First-principles data

compound & symmetry & method & remark & result \\
\hline
MgAg2Zn & Fm-3m & r2SCAN + Boltzmann transport & this method missed its lab check & phonon contribution to the electrical resistivity at 295 K 4.71 μΩ·cm; phonon contribution to the electrical resistivity at 373 K 6.01 μΩ·cm; phonon contribution to the electrical resistivity at 673 K 11.0 μΩ·cm \\
ScCu2 & I4/mmm & RPBE + Boltzmann transport & the same calculation in r2SCAN missed its lab check & phonon-limited electrical resistivity along a at 295 K 11.9 μΩ·cm; phonon-limited electrical resistivity along c at 295 K 12.8 μΩ·cm; phonon-limited electrical resistivity at 295 K, averaged over directions 12.2 μΩ·cm \\
LiAg2Al & Fm-3m & r2SCAN + Boltzmann transport with electron-phonon scattering & this method missed its lab check & phonon contribution to the electrical resistivity at 295 K 4.73 μΩ·cm; λ_mfp at 295 K, from ρλ/ρ_e-ph 18.5 nm \\
B2 MgAu & Pm-3m & r2SCAN + Boltzmann transport & this method missed its lab check & phonon contribution to the electrical resistivity at 295 K 5.73 μΩ·cm; phonon contribution to the electrical resistivity at 373 K 7.30 μΩ·cm; phonon contribution to the electrical resistivity at 673 K 13.3 μΩ·cm \\
ScAg2In & Fm-3m & r2SCAN + Boltzmann transport with electron-phonon scattering & this method missed its lab check & phonon contribution to the electrical resistivity at 295 K 19.6 μΩ·cm; λ_mfp at 295 K, from ρλ/ρ_e-ph 7.84 nm \\
D019 Al3Y & - & r2SCAN + Boltzmann transport & this method missed its lab check & phonon-limited electrical resistivity along a at 295 K 22.8 μΩ·cm; phonon-limited electrical resistivity along c at 295 K 9.26 μΩ·cm; phonon-limited electrical resistivity at 295 K, averaged over directions 15.3 μΩ·cm \\
HfNi2Si2 & I4/mmm & PBEsol + Boltzmann transport & the same calculation in r2SCAN missed its lab check & phonon-limited electrical resistivity along a at 295 K 15.1 μΩ·cm; phonon-limited electrical resistivity along c at 295 K 8.38 μΩ·cm; phonon-limited electrical resistivity at 295 K, averaged over directions 11.9 μΩ·cm \\
A15 Mo3Ga & Pm-3n & r2SCAN + Boltzmann transport with electron-phonon scattering & this method missed its lab check & phonon contribution to the electrical resistivity at 295 K 25.4 μΩ·cm; λ_mfp at 295 K, from ρλ/ρ_e-ph 5.21 nm \\
211 MAX phase Nb2AlC & - & r2SCAN + Boltzmann transport with electron-phonon scattering & this method missed its lab check & phonon-limited electrical resistivity along a at 295 K 11.9 μΩ·cm; phonon-limited electrical resistivity along c at 295 K 58.6 μΩ·cm; 295 K lattice-scattering resistivity ρ_ph (harmonic mean over the three principal axes) 16.2 μΩ·cm; λ_mfp at 295 K, from ρλ/ρ_e-ph 7.96 nm \\
Li2AgAl & F-43m & PBEsol + Boltzmann transport with electron-phonon scattering & the same calculation in r2SCAN missed its lab check & phonon contribution to the electrical resistivity at 295 K 6.37 μΩ·cm; λ_mfp at 295 K, from ρλ/ρ_e-ph 13.8 nm \\
LuIr3B2 & P6/mmm & RPBE + Boltzmann transport & the same calculation in r2SCAN missed its lab check; the phonons aren't converged; the lattice has imaginary phonons at 295 K in one or more functionals; the mean free path is too short for Boltzmann transport to be reliable & phonon-limited electrical resistivity along a at 295 K 115 μΩ·cm; phonon-limited electrical resistivity along c at 295 K 28.7 μΩ·cm; phonon-limited electrical resistivity at 295 K, averaged over directions 57.4 μΩ·cm \\
CrB-type ScSi & Cmcm & RPBE + Boltzmann transport & the same calculation in r2SCAN missed its lab check & phonon-limited electrical resistivity along a at 295 K 50.6 μΩ·cm; phonon-limited electrical resistivity along b at 295 K 31.9 μΩ·cm; phonon-limited electrical resistivity along c at 295 K 9.31 μΩ·cm; phonon-limited electrical resistivity at 295 K, averaged over directions 18.9 μΩ·cm \\
HgIn & R-3m & RPBE + Boltzmann transport with electron-phonon scattering & the same calculation in r2SCAN missed its lab check; this method's cell differs greatly from the main one's & phonon-limited electrical resistivity along a at 295 K 40.7 μΩ·cm; phonon-limited electrical resistivity along c at 295 K 35.8 μΩ·cm; 295 K lattice-scattering resistivity ρ_ph (harmonic mean over the three principal axes) 38.9 μΩ·cm; λ_mfp at 295 K, from ρλ/ρ_e-ph 2.53 nm \\
B11 TiCu & - & PBEsol + Boltzmann transport with electron-phonon scattering & the same calculation in r2SCAN missed its lab check & phonon-limited electrical resistivity along a at 295 K 15.0 μΩ·cm; phonon-limited electrical resistivity along c at 295 K 19.8 μΩ·cm; 295 K lattice-scattering resistivity ρ_ph (harmonic mean over the three principal axes) 16.3 μΩ·cm; λ_mfp at 295 K, from ρλ/ρ_e-ph 6.56 nm \\
rock-salt HfN & Fm-3m & r2SCAN + Boltzmann transport & this method missed its lab check & phonon contribution to the electrical resistivity at 295 K 15.3 μΩ·cm; phonon contribution to the electrical resistivity at 373 K 20.2 μΩ·cm; phonon contribution to the electrical resistivity at 673 K 38.3 μΩ·cm \\
MgHg2 & I4/mmm & RPBE + Boltzmann transport with electron-phonon scattering & the same calculation in r2SCAN missed its lab check; may not be converged & phonon-limited electrical resistivity along a at 295 K 21.1 μΩ·cm; phonon-limited electrical resistivity along c at 295 K 28.3 μΩ·cm; 295 K lattice-scattering resistivity ρ_ph (harmonic mean over the three principal axes) 23.0 μΩ·cm; λ_mfp at 295 K, from ρλ/ρ_e-ph 6.06 nm \\
Pt2CuAl & P4/mmm & r2SCAN + Boltzmann transport with electron-phonon scattering & this method missed its lab check & phonon-limited electrical resistivity along a at 295 K 12.2 μΩ·cm; phonon-limited electrical resistivity along c at 295 K 9.05 μΩ·cm; 295 K lattice-scattering resistivity ρ_ph (harmonic mean over the three principal axes) 10.9 μΩ·cm; λ_mfp at 295 K, from ρλ/ρ_e-ph 18.7 nm \\
A15 Mo3Ge & Pm-3n & PBEsol + Boltzmann transport & the same calculation in r2SCAN missed its lab check & phonon contribution to the electrical resistivity at 295 K 14.7 μΩ·cm; phonon contribution to the electrical resistivity at 373 K 19.0 μΩ·cm; phonon contribution to the electrical resistivity at 673 K 35.2 μΩ·cm \\
B2 LuHg & - & RPBE + Boltzmann transport with electron-phonon scattering & the same calculation in r2SCAN missed its lab check & phonon contribution to the electrical resistivity at 295 K 18.8 μΩ·cm; λ_mfp at 295 K, from ρλ/ρ_e-ph 6.51 nm \\
CsCl-type LiAg & - & PBEsol + Boltzmann transport with electron-phonon scattering & the same calculation in r2SCAN missed its lab check & phonon contribution to the electrical resistivity at 295 K 7.14 μΩ·cm; λ_mfp at 295 K, from ρλ/ρ_e-ph 13.1 nm \\
ZrTi2Ga4 & I4/mmm & r2SCAN + Boltzmann transport with electron-phonon scattering & this method missed its lab check & phonon-limited electrical resistivity along a at 295 K 49.4 μΩ·cm; phonon-limited electrical resistivity along c at 295 K 22.2 μΩ·cm; 295 K lattice-scattering resistivity ρ_ph (harmonic mean over the three principal axes) 35.0 μΩ·cm; λ_mfp at 295 K, from ρλ/ρ_e-ph 3.79 nm \\
CsCl-type IrGa & Pm-3m & r2SCAN + Boltzmann transport with electron-phonon scattering & this method missed its lab check & phonon contribution to the electrical resistivity at 295 K 10.7 μΩ·cm; λ_mfp at 295 K, from ρλ/ρ_e-ph 17.4 nm \\
Al5W & P6322 & r2SCAN with spin–orbit coupling + Boltzmann transport & the same calculation in r2SCAN missed its lab check & phonon-limited electrical resistivity along a at 295 K 9.57 μΩ·cm; phonon-limited electrical resistivity along c at 295 K 14.7 μΩ·cm; phonon-limited electrical resistivity at 295 K, averaged over directions 10.8 μΩ·cm \\
SrAg2Si2 & I4/mmm & r2SCAN with spin–orbit coupling + Boltzmann transport & the same calculation in r2SCAN missed its lab check & phonon-limited electrical resistivity along a at 295 K 12.0 μΩ·cm; phonon-limited electrical resistivity along c at 295 K 7.61 μΩ·cm; phonon-limited electrical resistivity at 295 K, averaged over directions 10.1 μΩ·cm \\
NaCl-type YSb & - & r2SCAN + Boltzmann transport with electron-phonon scattering & this method missed its lab check; without dispersion, so weakly bound layers or chains may lie too far apart & phonon contribution to the electrical resistivity at 295 K 25.4 μΩ·cm; λ_mfp at 295 K, from ρλ/ρ_e-ph 30.6 nm \\
C49 ZrSi2 & - & PBEsol + Boltzmann transport & the same calculation in r2SCAN missed its lab check & phonon-limited electrical resistivity along a at 295 K 13.4 μΩ·cm; phonon-limited electrical resistivity along b at 295 K 30.8 μΩ·cm; phonon-limited electrical resistivity along c at 295 K 11.3 μΩ·cm; phonon-limited electrical resistivity at 295 K, averaged over directions 15.3 μΩ·cm \\
half-Heusler LiInSn & F-43m & r2SCAN + Boltzmann transport with electron-phonon scattering & this method missed its lab check; its Fermi surface is small, so slight doping could change this greatly; may not be converged & phonon contribution to the electrical resistivity at 295 K 46.6 μΩ·cm; λ_mfp at 295 K, from ρλ/ρ_e-ph 44.1 nm \\
Li5Ni3N3 & P-62m & RPBE + Boltzmann transport & the same calculation in r2SCAN missed its lab check & phonon-limited electrical resistivity along a at 295 K 58.5 μΩ·cm; phonon-limited electrical resistivity along c at 295 K 1.04 μΩ·cm; phonon-limited electrical resistivity at 295 K, averaged over directions 3.00 μΩ·cm \\
CaTl3 & Pm-3m & r2SCAN + Boltzmann transport with electron-phonon scattering & this method missed its lab check & phonon contribution to the electrical resistivity at 295 K 18.0 μΩ·cm; λ_mfp at 295 K, from ρλ/ρ_e-ph 5.62 nm \\
PdH & Fm-3m & PBEsol + Boltzmann transport with electron-phonon scattering & the same calculation in r2SCAN missed its lab check; the lattice has imaginary phonons at 295 K in one or more functionals; the phonons aren't converged & phonon contribution to the electrical resistivity at 295 K 39.1 μΩ·cm; λ_mfp at 295 K, from ρλ/ρ_e-ph 2.23 nm \\
L12 NbRu3 & - & RPBE + Boltzmann transport & the same calculation in r2SCAN missed its lab check; the mean free path is too short for Boltzmann transport to be reliable & phonon contribution to the electrical resistivity at 295 K 13.9 μΩ·cm; phonon contribution to the electrical resistivity at 373 K 17.9 μΩ·cm; phonon contribution to the electrical resistivity at 673 K 33.6 μΩ·cm \\
ThCr2Si2-type ScCo2Si2 & - & PBEsol + Boltzmann transport & the same calculation in r2SCAN missed its lab check & phonon-limited electrical resistivity along a at 295 K 22.6 μΩ·cm; phonon-limited electrical resistivity along c at 295 K 10.5 μΩ·cm; phonon-limited electrical resistivity at 295 K, averaged over directions 16.3 μΩ·cm \\